Calculated properties

A Zn atom (bonded to 4 O; 3.23 Å from the defect) at an O vacancy (charge 0; the missing O was bonded to 1 In, 1 Ga and 2 Zn; nearest metals Ga at 1.8 Å, In at 2.3 Å, Zn at 2.5 Å, Zn at 2.5 Å and Zn at 3.2 Å) in amorphous InGaZnO4 (a-InGaZnO4) was studied in DFT (r2SCAN) (remark: such values missed their lab check; a learned potential made the glass), where its zinc-67 quadrupolar coupling C_Q equals -16.5 MHz and its asymmetry parameter of the nuclear quadrupole interaction equals 0.05.